Computed values

Q: What does rev-vdW-DF2 give for 2L GaS (parallel, AbbA BccB → AbbA CaaC midpoint) (sites lettered from the bottom, anions in capitals, in an applied vertical field D/ε0, positive upward, atoms held fixed) (remark: not checked against measurements)?
A: The energy relative to AbbA BccB stacking at -2 V/nm is 13.52 meV per unit cell, the energy relative to AbbA BccB stacking at -1 V/nm is 13.44 meV per unit cell, the energy relative to AbbA BccB stacking at -0.4 V/nm is 13.39 meV per unit cell, the energy relative to AbbA BccB stacking at 0 V/nm is 13.35 meV per unit cell, the energy relative to AbbA BccB stacking at 0.4 V/nm is 13.31 meV per unit cell and the energy relative to AbbA BccB stacking at 1 V/nm is 13.24 meV per unit cell.